* IrH(PF3)4 adsorbed on Ir(111) precovered with 5.0 P per nm², 1.61 nm² cell: RPBE//rev-vdW-DF2 (remark: the same calculation in rev-vdW-DF2 missed its lab check on clean surfaces) adsorption energy (negative if bound) 0.37 eV
* BuNH2 adsorbed on amorphous SiO2 with 4.1 OH per nm², associative (non-dissociative) adsorption at 0.69 nm⁻²: HSE06-D3//r2SCAN+rVV10 (remark: the same calculation in r2SCAN+rVV10 missed its lab check; one small patch, and a learned potential made the glass; the surface is metastable, as it has a lower form) adsorption energy (negative if bound) -1.35 eV